Calculated properties

bcc Mo(110) under a thin melt-quenched MoO3 layer, layer of 43 atoms per nm², mean of 2 samples, 112 Å² surface cell / r2SCAN (remark: a learned potential made the layer) / mean Mo–Mo bond distance between adsorbed atoms and the substrate: 3.08 Å / mean Mo-O bond length between added atoms and substrate: 2.13 Å
gaseous SiH2Cl2 / PBE0-D3(BJ) / total dipole moment: 1.18 D / orbital energy of the HOMO: -9.12 eV / computed energy difference between the LUMO and the HOMO: 8.76 eV / zero-point correction: 53.5 kJ/mol / standard entropy S° at 298 K: 287 J/(mol K) / harmonic frequency of the mode with the highest IR intensity: 864 cm-1
near-interface Ge dangling bond backed by three Ge, GeO2 on Ge(001), 0.8 Å into the Ge from interface 1 / HISS (remark: one site in one model; the same calculation in HSE06 failed its lab check on Si and SiC) / defect effective U parameter centered on charge state 0: 0.62 eV
SrTiO3–BaTiO3 perovskite superlattice with (110) orientation, 3 and 1 cation planes in turn, stress-free, space group Pm, pseudocubic axes a ≤ b, single domain at 0 K and fixed strain / r2SCAN+rVV10 with PBEsol's Born charges and ε∞ (remark: this method missed its lab check; functionals disagree over twofold along one direction; functionals disagree on how polar it is; the cell is polar, so this may be a frozen ferroelectric's response; omits the quantum motion that keeps real SrTiO3 non-polar) / lowest principal static k-value: 101 / intermediate principal static relative permittivity: 183 / static relative permittivity ε_r (maximum principal value): 445
wurtzite GaN in P63mc, vanadium (V, which isn't a vacancy) on Ga's site / DD-RSH-CAM (remark: this method missed its lab check on levels) / spectral width of the emission at T = 300 K (e⁻ capture, initial q = +1): 0.64 eV
β-Si3N4(0001) with 6.0 Si-H and 6.0 NH per nm², band of the Si-H stretch of SiH bonded to three N (9 modes per cell), 1.5 nm² cell / PBEsol (remark: not checked against measurements; rough, from few k-points) / infrared band strength per cell, summed over the two in-plane axes: 1300 km/mol
Ni3Al (trinickel aluminide) in Pm-3m, bound F–vacancy pair, with the vacancy on the Al site,, F next to 1 Al and 2 Ni, one Ni atom moved from its own site to a site of Al / r2SCAN (remark: run without spin, though r2SCAN would give the crystal moments) / q_Bader(F): -0.84 e / volume of the F atom's Bader basin: 9.4 Å3
V_O defect in amorphous InGaZnO4 with a low density of 5.24 g/cm³, 168-atom sample no. 3 / HSE06 (remark: a learned potential made the glass; not checked against measurements; corrected for the glass's own relaxation) / percolation threshold energy for long-range hopping above the most stable site, charge state +2: 1.84 eV